First-principles data

According to PET-OMAD-S (machine-learned potential), a Cd$_\text{Mg}$ center (site 1 of 2) in ordered Mg$_{0.5}$Hg$_{0.5}$S (space group P1) (1 in 8) has a substitution energy E$_{sub}$ of 1.58 eV.